self-trapped hole center in the peroxide configuration (q = +2) in amorphous In-Ga-Zn oxide (2:1:1 cation ratio) | HSE06 (relaxed in HSE06) (remark: a learned potential made the glass; not checked against measurements, and a related check on crystals missed) | standard deviation over sites at the top of the valence band of the effective correlation energy U 0.28 eV
self-trapped hole center in the peroxide configuration (q = +2) in amorphous In-Ga-Zn oxide (1:4:1 cation ratio) | HSE06 (relaxed in HSE06) (remark: a learned potential made the glass; not checked against measurements, and a related check on crystals missed) | standard deviation over sites at the top of the valence band of the effective correlation energy U 0.43 eV